Simulation summary

Formula & Space group & Theory & Average volume per atom [Å³/atom] \\
\hline
GeSn3O8 & P2/m & r2SCAN & 11.4 \\